Task: estimate the r2SCAN+rVV10 result for one triplet O2 molecule in x = 1.5 composition of a-SiOₓ modeled by Si44O66 (remark: not checked against measurements; the glass is a bond-switching model; the search can miss sites where the gas takes an electron or reacts).
Answer: 5-cell median of the bottleneck energy on the easiest permeation path through the glass, relative to the permeant in vacuum 0.59 eV, ZPE-corrected permeation barrier (highest point on the lowest-barrier path through the glass, relative to the free gas, median of 5 cells) 0.63 eV, activation energy for diffusion, from the most stable site to the top of the easiest path through the glass (median of 5 cells) 0.90 eV and zero-point-corrected migration barrier (maximum along the most favorable pathway through the glass, referenced to the deepest site, median of 5 simulation cells) 0.93 eV

Q: What does r2SCAN+rVV10 give for the reaction H2(g) + C2H5* → H* + C2H6(g) (exchange with a surface group; the molecule's H atom bonds to the surface group's C atom, and the rest of the molecule stays on the surface) at a surface In atom on otherwise clean InN(11-20) surface (H bonded to a neighbouring N, A = 1.40 nm² per cell)?
A: The Bader net atomic charge on the reacting In atom, transition state is 1.52 e and the Bader net atomic charge on the reacting C atom, transition state is -0.33 e.

Task: estimate the r²SCAN result for substitutional strontium on the hafnium site adjacent to substitutional silicon on the hafnium site (Sr_Hf–Si_Hf) in monoclinic HfO2 (P2_1/c, #14) (defect charge of -2) (remark: such values missed their lab check).
Answer: initial-state ΔEB(O 1s), defective minus perfect crystal, for a single atom 3.1 Å from the defect centre (lower signed value of 2 site types there) -0.90 eV, initial-state O 1s core-level shift (CLS, binding-energy scale) from pristine bulk for one atom in the shell 3.1 Å from the defect center, higher in value of the shell's 2 site classes -0.81 eV, O 1s binding energy shift relative to defect-free bulk in the initial-state approximation (single atom 3.6 Å from the defect centre) -0.75 eV, O 1s binding energy shift relative to defect-free bulk in the initial-state approximation (single atom 3.7 Å from the defect centre) -0.12 eV, O 1s binding energy shift relative to defect-free bulk in the initial-state approximation (single atom 3.8 Å from the defect centre) -1.34 eV and O 1s binding energy shift relative to defect-free bulk in the initial-state approximation (single atom 3.9 Å from the defect centre) -0.79 eV

Task: estimate the ωB97M-V with measured sublimation enthalpies result for the reaction Mo(PhEt)2(g) → Mo(s) + 2 PhEt(g) (PhEt: ethylbenzene) (remark: this method missed its lab check).
Answer: heat of reaction at 298 K (ΔH) -2.01 eV

Task: estimate the HSE result for a carbon interstitial adjacent to a substitutional antimony dopant (C_i–Sb_Si) in Si (minimum-energy configuration at every charge state).
Answer: (+1/0) charge transition level above the VBM at -1.5% hydrostatic volume change 0.634 eV, (+1/0) charge transition level above the VBM at +1.5% hydrostatic volume change 0.669 eV, ε(+1/0) − E_VBM at -2% (001) biaxial strain, lowest-energy orientation 0.494 eV, ε(+1/0) − E_VBM at +2% (001) biaxial strain, lowest-energy orientation 0.543 eV, CTL (+1/0) from the valence band edge at -1% strain, [110] uniaxial loading, most favourable orientation 0.567 eV and CTL (+1/0) from the valence band edge at +1% strain, [110] uniaxial loading, most favourable orientation 0.625 eV

Task: estimate the r2SCAN ΔSCF on r2SCAN+rVV10 geometries result for an Al atom (in C3H8AlO2; bonded to 2 O, and to 3 O of the surface) of the adsorbed product of the step O-AlMe(OiPr)* + H2O → O-Al(OH)(OiPr)* + CH4 (earlier: AlMe2(OiPr) monomer binds at O-H and loses Me as CH4) on hydroxyl-terminated α-Al2O3(0001) at a bridging OH coverage of 15.3 nm⁻² (θ = 0.73 nm⁻²) (remark: its lab check passed, but had no case like this; the product may have lower forms).
Answer: Al 2p3/2 relative binding energy (substrate line set to zero) 0.33 eV and initial-state contribution to the Al 2p3/2 core-level shift relative to the substrate peak -0.09 eV

Task: estimate the LDA result for rock salt GaN with Sr on 4.17% of the cation sites and Zr on 4.17% of the cation sites (stress-free, one quasi-random Ga44Sr2Zr2N48 cell) (remark: not checked against measurements).
Answer: a-axis lattice constant 4.254 angstrom

Q: What does HISS give for interstitial H in non-crystalline In-Si oxide of metal ratio In:Si = 14:1 (independent structural model 6 with 152 atoms) (remark: a learned potential made the glass; not checked against measurements)?
A: The Ec − E(+1/-1) between the ground-state sites of the two charge states (q = -1: hydride only) is -1.20 eV.

Q: What does ωB97M-V//ωB97X-D3(BJ) give for the gas-phase dissociation Ti(C5Me5)H3 → Ti(C5Me5)H2 + H (remark: not checked against measurements)?
A: The ΔE_diss(0 K) is 2.37 eV.

Task: estimate the r2SCAN ΔSCF result for a hydrogen interstitial adjacent to substitutional titanium on the silicon site (H_i–Ti_Si) in 4H-SiC (4H polytype, charge -1, on the Si site with 4 C at 1.88 to 1.89 Å, atom: C with 3 Si at 1.84 to 1.86 Å and 1 Ti at 2.02 Å, 2.0 Å from the defect) (remark: such values missed their lab check).
Answer: ΔEB(C 1s) relative to the same site in the perfect lattice -1.05 eV, ΔEB(C 1s) relative to the perfect-crystal C site average -1.07 eV, initial-state contribution to the C 1s core-level shift relative to the same site in the perfect crystal -0.89 eV and final-state term of the C 1s CLS (referenced to the equivalent site in the defect-free bulk) -0.16 eV

Task: estimate the PBEsol on HSE06 geometries result for S on O's site next to interstitial H in α-quartz SiO2 (P3221) (charge 0, spin 1/2, about C1 symmetry, nucleus: S with 2 Si at 2.08 to 2.09 Å and 1 H at 2.21 Å, part of the defect, 2.21 Å from the atom with the most spin) (remark: this charge is never the stable one; the sign means little, as η is near 1).
Answer: ³³S quadrupolar coupling constant CQ -15.2 MHz

Q: What does rev-vdW-DF2 give for the reaction Hf(CH3O)(MeCp)2(CH3)(g) + SiCl4(g) → HfSi(s) + 2 cyclo[C(CH2)CHCHCHCH](g) + CO(g) + CH4(g) + 4 HCl(g) (remark: this method missed its lab check, putting depositions too far uphill)?
A: The electronic energy change of the reaction, ΔE is 8.48 eV, the free energy of reaction, ΔGr, at 200 °C and a partial pressure of 1 bar for each gas is 3.74 eV, the free energy of reaction, ΔGr, at 300 °C and a partial pressure of 1 bar for each gas is 2.89 eV and the free energy of reaction, ΔGr, at 400 °C and a partial pressure of 1 bar for each gas is 2.03 eV.

Q: What does RPBE//rev-vdW-DF2 give for the bond-breaking step HCHO* → HCO* + hydrogen adatom on rhodium (111) with a preadsorbed PF3 density of 3.0 nm⁻² (1.01 nm² of surface per periodic cell) (remark: not checked against measurements)?
A: The surface reaction energy ΔE, each adsorbate in its own cell is -0.44 eV.

Q: What does rev-vdW-DF2 with HSE06 band edges give for a phosphorus interstitial (P_i) in rhombohedral Bi2Se3 (chemical potentials referenced to the elemental phases) (remark: a lower state may be missing; not checked against measurements)?
A: The formation energy (EF = Eg/2) is 1.31 eV and the q minimizing the formation energy E_f(q) at EF = Eg/2 above the VBM is 3 e.

Task: estimate the r2SCAN-D4/SMD//B3LYP-D4 result for aqueous etching of the Ge-Ge bond of a corner GeH-Ge on a ten-atom germanium cage capped with H (a cluster model of a (111) germanium face) by OH⁻ (extra explicit H2O: 3, etchant: 1 mol/L, pathway: direct, no adduct) (remark: this method missed its lab check; no saddle was found, so a constrained structure stands in for it).
Answer: Gibbs free energy change from the isolated reactants to the first transition state, where the germanium–oxygen bond forms and the germanium–germanium bond breaks, at 25 °C 93.1 kJ mol⁻¹

Task: estimate the r²SCAN result for an O atom (bonded to 1 In and 3 Zn; 2.80 Å from the defect) at an O vacancy holding one H (charge +1; as H on metal; the missing O was bonded to 2 In and 1 Zn; nearest metals Zn at 2.0 Å, In at 2.1 Å, In at 2.5 Å, Zn at 2.8 Å and Zn at 3.2 Å) in amorphous indium-zinc oxide (1:5 In:Zn) (remark: such values missed their lab check; a learned potential made the glass).
Answer: ¹⁷O quadrupolar coupling constant C_Q 4.18 MHz and asymmetry parameter η of the electric field gradient tensor 0.36